## o-HfO2 (Pca21), pair made of a missing oxygen atom and hafnium-site magnesium, charge +1, spin 1/2, on the O site with 3 Hf at a mean 2.10 Å, about C1 symmetry, nucleus: O with 3 Hf at 2.04 to 2.23 Å, 2.56 Å from the atom with the most spin
DD-PBE0 on HSE06 geometries results
remark: this charge is never the stable one; the electron may be partly the host's own
isotropic ¹⁷O hyperfine constant A_iso: -14.3 MHz
electron–nuclear dipolar coupling constant T for ¹⁷O (A∥ = A_iso + 2T): -15.5 MHz
quadrupolar coupling constant χ of oxygen-17: 2.06 MHz
Voronoi spin population of the atom: 0.089 electrons

## monoclinic ZrO2, zirconium-site silver, charge 0, spin 1/2, about C1 symmetry, nucleus: O with 1 Ag at 1.98 Å and 2 Zr at 2.10 to 2.15 Å, 2.77 Å from the atom with the most spin
HSE results
remark: a lower, rearranged state exists
isotropic ¹⁷O hyperfine constant A_iso: -6.55 MHz
electron–nuclear dipolar coupling constant T for ¹⁷O (A∥ = A_iso + 2T): -3.85 MHz
quadrupolar coupling constant χ of oxygen-17: -7.07 MHz
η_EFG: 0.37
Voronoi spin population of the atom: 0.021 electrons
local s-channel spin population (PAW-sphere projection): 0.001 electrons

## corundum (Al2O3), gold interstitial, charge 0, spin 1/2, about C1 symmetry, nucleus: O with 3 Al at 1.80 to 1.90 Å and 1 Au at 2.19 Å, 2.19 Å from the atom with the most spin
DD-PBE0 on HSE06 geometries results
remark: this charge is never the stable one
isotropic ¹⁷O hyperfine constant A_iso: -141 MHz
electron–nuclear dipolar coupling constant T for ¹⁷O (A∥ = A_iso + 2T): -21.6 MHz
quadrupolar coupling constant χ of oxygen-17: -1.67 MHz
Voronoi spin population of the atom: 0.128 electrons

## rock-salt MgO, pair made of a missing magnesium atom and magnesium-site lithium, charge -1, spin 1, about C2v symmetry, nucleus: O with 5 Mg at 1.99 to 2.06 Å, 3.04 Å from the atom with the most spin, mean of 2 alike
HSE results
isotropic ¹⁷O hyperfine constant A_iso: -0.93 MHz
electron–nuclear dipolar coupling constant T for ¹⁷O (A∥ = A_iso + 2T): -1.76 MHz
quadrupolar coupling constant χ of oxygen-17: 1.21 MHz
η_EFG: 0.24
Voronoi spin population of the atom: 0.018 electrons
atomic p spin population ρ_p (PAW sphere): 0.017 electrons

## β-Ga2O3 (C2/m), pair made of the hydrogen interstitial and gallium-site zinc, charge +1, spin 1/2, on the Ga site with 4 O at a mean 1.84 Å, about C1 symmetry, nucleus: O with 3 Ga at 1.86 to 2.01 Å, 2.43 Å from the atom with the most spin
DD-PBE0 on HSE06 geometries results
isotropic ¹⁷O hyperfine constant A_iso: -47.2 MHz
electron–nuclear dipolar coupling constant T for ¹⁷O (A∥ = A_iso + 2T): -33.3 MHz
quadrupolar coupling constant χ of oxygen-17: 2.04 MHz
Voronoi spin population of the atom: 0.194 electrons

## HfZrO4 (Pc), N on O's site next to Sc on Hf's site, polar orthorhombic phase, Hf and Zr in alternate (001) planes, charge +3, spin 1/2, on the O site with 2 Hf and 1 Zr at a mean 2.11 Å, about C1 symmetry, nucleus: O with 2 Hf at 2.10 to 2.35 Å and 2 Zr at 2.22 to 2.23 Å, 3.61 Å from the atom with the most spin
HSE results
isotropic ¹⁷O hyperfine constant A_iso: -3.08 MHz
electron–nuclear dipolar coupling constant T for ¹⁷O (A∥ = A_iso + 2T): -1.56 MHz
quadrupolar coupling constant χ of oxygen-17: 0.86 MHz
η_EFG: 0.69
Voronoi spin population of the atom: 0.009 electrons
atomic p spin population ρ_p (PAW sphere): 0.007 electrons

## alpha-quartz SiO2 (P3221), pair made of a missing silicon atom and oxygen-site sulfur, charge +1, spin 1/2, about C1 symmetry, nucleus: O with 1 S at 1.57 Å and 1 Si at 1.66 Å, 1.57 Å from the atom with the most spin
DD-PBE0 on HSE06 geometries results
remark: this charge is never the stable one
isotropic ¹⁷O hyperfine constant A_iso: -1.56 MHz
electron–nuclear dipolar coupling constant T for ¹⁷O (A∥ = A_iso + 2T): -10.8 MHz
quadrupolar coupling constant χ of oxygen-17: -9.26 MHz
Voronoi spin population of the atom: 0.056 electrons